DFT results

a vacancy of O at the 180° domain wall on (010) in polar orthorhombic (Pca21) HfO2, with the tetragonal pattern kept and the polar layers in register, at +1% biaxial strain across the polar axis, charge +2, defect at (0.25, 0.75, 0.25) of the non-polar parent's cell, 3-fold O site, one defect per 53 Å² of wall / r2SCAN on r2SCAN+rVV10 geometries (remark: not checked against measurements; uncorrected for its images' field, which can attract the wall) / size of its energy difference between the two domains: 0.021 eV
Si substituting for Hf at the 180° domain wall on (010) in ferroelectric orthorhombic (Pca2_1) HfO2, with the tetragonal pattern kept and the polar layers in register, at +1% biaxial strain across the polar axis, charge 0, defect at (0, 0, 0) of the non-polar parent's cell, one defect per 53 Å² of wall / r2SCAN on r2SCAN+rVV10 geometries (remark: not checked against measurements) / size of its energy difference between the two domains: 0.001 eV